First-principles data

TaSiC2 (P63mc) (at 6 GPa) was studied in PET-OMAD-S (machine-learned potential), where its volume equals 11.9 Å³/atom.